DFT results

SrY2In2 (P4/mbm)
functional: DFT (r2SCAN)
magnetisation: 0.092 T
spin polarisation at Fermi level: 9 %

Eu3NbO6 (P21/c)
functional: DFT (r2SCAN)
magnetisation: 1.63 T

Ti2CoRh (Fm-3m)
functional: DFT (r2SCAN)
magnetisation: 0.34 T
spin polarisation at Fermi level: 57 %

Zr4MnIr3 (I4/mmm)
functional: DFT (r2SCAN)
magnetisation: 0.25 T
spin polarisation at Fermi level: -10 %

Eu4Mg3H14 (P-62m)
functional: DFT (r2SCAN)
magnetisation: 1.31 T

Tl2Mn2TiS6 (C2/m)
functional: DFT (r2SCAN)
magnetisation: 0.38 T
spin polarisation at Fermi level: 100 %

MgZn2-type GdRu2
functional: DFT (r2SCAN)
magnetisation: 1.36 T
spin polarisation at Fermi level: 7 %
expt.: saturation moment per atom = 2.12 μB (C14)

Co7Ni3 (Amm2)
functional: DFT (r2SCAN)
magnetisation: 1.64 T
spin polarisation at Fermi level: -65 %

AmS2O9 (P-1)
functional: DFT (r2SCAN)
magnetisation: 0.21 T

K8Li3Cr4O16 (P1)
functional: r2SCAN+U
magnetisation: 0.071 T
spin polarisation at Fermi level: 100 %

Rb3K3CrI8 (C2/m)
functional: r2SCAN+U+rVV10
magnetisation: 0.067 T

Y4Mg5Zr (P4/mmm)
functional: DFT (r2SCAN)
magnetisation: 0.026 T
spin polarisation at Fermi level: 3 %